First-principles data

Crystal; Symmetry; Case; Method; Calculated energy band gap [eV]
ordered BaS0.8Se0.2; C2/m; -; HSE06; 3.0
PbCd2S3; Imm2; -; HSE06; 2.5
B2NP; P-4m2; at 2 GPa; r2SCAN; 0.7
LaTaO4; Cmc21; -; CAM-B3LYP; 8.1